1. cubic VAg<sub>3</sub>Te<sub>4</sub> (space group P-43m): HSE06 calculated bandgap energy 1.21 eV
2. monoclinic W<sub>2</sub>BiTlO<sub>8</sub> (space group C2/c), Nb at the W position (NbW): the study of a defect (r2SCAN, against HSE06's band edges) E<sub>peak</sub> of the acceptor emission 1.66 eV, classical capture barrier 0.53 eV